DFT (r2SCAN) predicts that Zr$_2$VN$_2$ in C2/m has a bulk modulus of 215 GPa.